According to r2SCAN+rVV10, Ag2HgGeTe4 (I-42m) has a total magnetic moment per atom of 0.0 μB/atom. At the DFT-r2SCAN level, Zn₃InAlN₄ (Pc, no. 7) shows a total magnetic moment per atom of 0.0 μB/atom.